DFT results

rhombohedral BiInRb2Br6 in R3 was studied in PET-MAD-S 1.6 (machine-learned potential), where its volume equals 39.7 Å³/atom.